Simulation summary

## cubic BAs, Sb(B) center, charge state +2, free-carrier scattering neglected, defect concentration 1 × 10²⁰ cm⁻³
PBEsol (partly with r²SCAN force constants) + T-matrix and Boltzmann transport results
remark: the same calculation in r2SCAN missed its lab check on dopants that give free carriers; from a small supercell, whose images affect the defect strongly
mode-averaged phonon scattering rate at 1.5 THz due solely to defect-induced mass disorder: 0.72 ns⁻¹
mode-averaged phonon scattering rate at 2 THz due solely to defect-induced mass disorder: 3.1 ns⁻¹
mode-averaged phonon scattering rate at 3 THz due solely to defect-induced mass disorder: 53 ns⁻¹
mode-averaged phonon scattering rate at 4 THz due solely to defect-induced mass disorder: 95 ns⁻¹
mode-averaged phonon scattering rate at 6 THz due solely to defect-induced mass disorder: 32 ns⁻¹
mode-averaged phonon scattering rate at 8 THz due solely to defect-induced mass disorder: 43 ns⁻¹

## excess Li atom in non-crystalline In2O3, in charge state +1, EF = (E_VBM + E_CBM)/2, averaged over the most favourable site per cell
DD-PBE0 on r²SCAN geometries results
remark: not checked against measurements; a learned potential made the glass
solution energy relative to a free lithium atom: -5.23 eV

## CH3O adsorbed on Rh(211), supercell area of 1.07 nm²
optB88-vdW//rev-vdW-DF2 results
mean energy of formation per adspecies at a surface density of 0.9 nm⁻², relative to CH4(g), H2O(g) and H2(g): 0.31 eV
mean energy of formation per adspecies at a surface density of 3.7 nm⁻², relative to CH4(g), H2O(g) and H2(g): 0.44 eV
mean energy of formation per adspecies at a surface density of 5.6 nm⁻², relative to CH4(g), H2O(g) and H2(g): 0.60 eV
mean energy of formation per adspecies at a surface density of 7.5 nm⁻², relative to CH4(g), H2O(g) and H2(g): 0.71 eV
mean energy of formation per adspecies at a surface density of 8.4 nm⁻², relative to CH4(g), H2O(g) and H2(g): 0.78 eV
mean energy of formation per adspecies at a surface density of 9.4 nm⁻², relative to CH4(g), H2O(g) and H2(g): 0.89 eV

## hcp-Ru (41-51) twin GB
r²SCAN + Landauer transport results
remark: this method missed its lab check
ASR (area-specific resistance): 0.759 fΩ m²
average probability of electron reflection: 52.6 %
areal Landauer conductance: 0.6931 ×10¹⁵ S/m²

## the gas-phase reaction GeCl3(OiPr) → GeCl3(OH) + propene
r²SCAN-D4//PBE0-D3(BJ) results
remark: not checked against measurements
enthalpy of activation, ΔH‡, at T = 298 K for one step: 201.6 kJ mol⁻¹

## amorphous In-Ga-Zn oxide (In:Ga:Zn = 2:2:1), O atom (bonded to 3 Ga; 2.74 Å from the defect) at interstitial H (charge +1; as a hydroxyl; nearest metals Ga at 2.5 Å, In at 2.7 Å, Ga at 2.8 Å, Zn at 2.8 Å and In at 2.9 Å)
LAK on r²SCAN geometries results
remark: such values missed their lab check; a learned potential made the glass
¹⁷O quadrupole coupling C_Q (eQV_zz/h): -2.66 MHz

## Si(100)-(2×1), with one F on each dimer atom, one impact of a neutral 25 eV Ar atom, incident along the normal, on a line that passes 1.28 Å from F 1.5 Å above the top and 1.26 Å from Si at the top, slab at 0 K, at the moment of the greatest force on the projectile
r²SCAN molecular dynamics results
remark: one trajectory, not a mean
net force on the projectile: 15.0 eV/Å
projectile–F nearest-neighbor distance: 1.77 Å
projectile position along the inward surface normal, with the highest host atom as zero: -2.42 Å
projectile kinetic energy: 19.00 eV

## the reaction Ti(N(CH3)2)2(NH2)* → Ti(N(CH3)2)(NH2)* + N(CH3)2* on N/Ti-terminated TiN(100)
harmonic transition-state theory on rev-vdW-DF2 results
remark: this method missed its lab check on barriers
base-10 logarithm of the forward reaction rate constant in s⁻¹ at 200 °C: -3.3
base-10 logarithm of the forward reaction rate constant in s⁻¹ at 300 °C: -0.6
base-10 logarithm of the forward reaction rate constant in s⁻¹ at 400 °C: 1.3
log10 of the site-normalized backward rate constant in s⁻¹ at unit coverages, 300 °C: 6.1